| Compound | System | Theory | Remark | Relative energy (polar Pca2_1 phase = 0) [meV per formula unit] |
|---|---|---|---|---|
| tetragonal (P42/nmc) ZrO2 with Y on 6.25% of the cation sites and compensating vacancies on 1.56% of the O sites, with the dopants filling adjacent cation planes in turn, normal to the polar phase's c axis | stress-free, Zr30Y2O63 cell | HSE06 on r2SCAN+rVV10 geometries | the same calculation in r2SCAN+rVV10 missed its lab check | 4.8 |
| scandium and niobium co-doped HfO2, antipolar orthorhombic phase (Pbca), at 6.25% and 6.25% of cation sites, respectively | zero pressure, one Hf28Sc2Nb2O64 SQS | LDA | not checked against measurements | -16.3 |
| scandium and tantalum co-doped HfO2, antipolar orthorhombic phase (Pbca), at 6.25% and 6.25% of cation sites, respectively | zero pressure, one Hf28Sc2Ta2O64 SQS | LDA | not checked against measurements | -17.3 |
| m-phase HfO2 (P21/c), Ca dopant at 3.12% of cation sites, O vacancies at 1.56% (charge-compensating) and 1.56% (uncompensated) of O sites | zero pressure, one Hf31CaO62 SQS | LDA | not checked against measurements | -37.3 |
| t-phase (P42/nmc) HfO2 with Y and Ti dopants on 6.25% and 3.12% of the cation sites and compensating vacancies on 1.56% of the O sublattice | zero pressure, one Hf29Y2TiO63 SQS | LDA | the same calculation in r2SCAN+rVV10 missed its lab check | 13.3 |
| t-phase HfO2 (space group P42/nmc) with 6.25 cation% Y and 6.25 cation% Ta | zero pressure, one Hf28Y2Ta2O64 SQS | r2SCAN | the same calculation in r2SCAN+rVV10 missed its lab check; the tetragonal cell is distorted, and is tetragonal only on average | 55.8 |
| tetragonal (P42/nmc) Hf0.5Zr0.5O2 with La on 6.25% of the cation sites, Si on 3.12% of the cation sites and compensating vacancies on 1.56% of the O sites | stress-free, one quasi-random Zr15Hf14La2SiO63 cell | r2SCAN+rVV10 | this method missed its lab check | -23.1 |
| antipolar o-ZrO2 (Pbca) doped with 12.5 cat.% Ga and with F on 6.25% of the anion sites | zero pressure, one Zr28Ga4O60F4 SQS | HSE06 on r2SCAN+rVV10 geometries | not checked against measurements | 21.7 |
| t-phase (P42/nmc) Hf0.5Zr0.5O2 with La and Ge dopants on 12.5% and 6.25% of the cation sites and compensating vacancies on 3.12% of the O sublattice | zero pressure, one Hf13Zr13La4Ge2O62 SQS | r2SCAN+rVV10 | this method missed its lab check; the tetragonal cell is distorted, and is tetragonal only on average | -28.5 |
| non-polar orthorhombic (Pbcn) HfO2 with Al on 3.12% of the cation sites, Sc on 3.12% of the cation sites and compensating vacancies on 1.56% of the O sites | stress-free, one quasi-random Hf30AlScO63 cell | r2SCAN | not checked against measurements | 21.1 |
| t-HfO2 (P42/nmc) with 3.12% N on the anion sites and 1.56% compensating O vacancies (per O site) | unstrained Hf32O61N2 supercell | r2SCAN+rVV10 | this method missed its lab check; the tetragonal cell is distorted, and is tetragonal only on average | 57.6 |
| monoclinic (P21/c) Hf0.5Zr0.5O2 with Ga on 6.25% of the cation sites and F on 3.12% of the anion sites | stress-free, one quasi-random Hf15Zr15Ga2O62F2 cell | r2SCAN+rVV10 | not checked against measurements | -31.8 |
| Hf0.5Zr0.5O2 in the monoclinic P21/c structure, Ge content 6.25% of cation sites, uncompensated oxygen-vacancy content 1.56% of oxygen sites | zero pressure, one Hf15Zr15Ge2O63 SQS | LDA | not checked against measurements | -38.1 |
| O-deficient, B-doped monoclinic HfO2 (P21/c), 12.5% of cation sites holding B and 3.12% of O sites empty for charge neutrality | zero pressure, one Hf28B4O62 SQS | HSE06 on r2SCAN+rVV10 geometries | not checked against measurements | -85.0 |
| tetragonal P42/nmc phase of Hf0.5Zr0.5O2 with Nb substituting on 12.5% of the cation sublattice, charge-balanced by vacancies on 3.12% of the cation sites | zero pressure, one Zr14Hf13Nb4O64 SQS | r2SCAN+rVV10 | this method missed its lab check; the tetragonal cell is distorted, and is tetragonal only on average | 32.7 |
| HfO2 in the centrosymmetric orthorhombic Pbcn structure with niobium substituting for 12.5% of the cations and nitrogen for 6.25% of the anions | zero pressure, one Hf28Nb4O60N4 SQS | r2SCAN+rVV10 | not checked against measurements | 53.6 |
| Ce-substituted Hf0.25Zr0.75O2 (monoclinic, P21/c) with a Ce cation fraction of 6.25% | zero pressure, one Zr23Hf7Ce2O64 SQS | PBEsol | not checked against measurements | -41.1 |
| Hf0.5Zr0.5O2 in the centrosymmetric orthorhombic Pbcn structure with scandium substituting for 6.25% of the cations and fluorine for 3.12% of the anions | zero pressure, one Hf15Zr15Sc2O62F2 SQS | r2SCAN | not checked against measurements | 53.8 |
| O-deficient, Lu-doped monoclinic Hf0.5Zr0.5O2 (P21/c), 6.25% of cation sites holding Lu and 1.56% of O sites empty for charge neutrality | zero pressure, one Hf15Zr15Lu2O63 SQS | r2SCAN | not checked against measurements | -49.0 |
| antipolar orthorhombic (Pbca) ZrO2 with In on 3.12% of the cation sites and Nb on 3.12% of the cation sites | stress-free, one quasi-random Zr30InNbO64 cell | LDA | not checked against measurements | -13.7 |
| antipolar Pbca phase of Hf0.5Zr0.5O2 with 6.25% Te substitution on the cation sublattice | zero pressure, one Hf15Zr15Te2O64 SQS | r2SCAN | not checked against measurements | -1.5 |
| HfO2:Y,Ce (antipolar Pbca, Y = 6.25% of cations, Ce = 3.12% of cations, compensating V_O = 1.56% of O sites) | zero pressure, one Hf29Y2CeO63 SQS | HSE06 on r2SCAN+rVV10 geometries | not checked against measurements | -4.6 |
| (Ga, Ta) co-doped monoclinic ZrO2 (P21/c) with 3.12% Ga and 3.12% Ta on the cation sites | zero pressure, one Zr30GaTaO64 SQS | r2SCAN | not checked against measurements | -49.7 |
| Nb,N-codoped t-Hf0.5Zr0.5O2 (P42/nmc) with 12.5% Nb on the cation sublattice and 6.25% N on the anion sublattice | zero pressure, one Hf14Zr14Nb4O60N4 SQS | HSE06 on r2SCAN+rVV10 geometries | the same calculation in r2SCAN+rVV10 missed its lab check | 38.5 |